Computed values

| compound | case | theory | remark | binding energy to the surface (negative if bound) [eV] |
|---|---|---|---|---|
| HBr on amorphous SiO₂ carrying OSiMe3 and OH at 2.1 and 2.1 per nm², respectively | coverage 0.69 × 10¹⁴ cm⁻², molecular state | RPBE-D3//r2SCAN+rVV10 | not checked against measurements; one small patch, and a learned potential made the glass; the surface is metastable, as it has a lower form | -0.36 |